Computed values

* triclinic PtInI7 in P-1: r2SCAN+rVV10 density 5.63 g/cm³, energy above competing phases 52 meV/atom, cohesive energy 2.42 eV/atom
* cubic DyPd2Sb in Fm-3m: DFT-PBE density 10.43 g/cm³, states at Fermi level 0.32 per eV per atom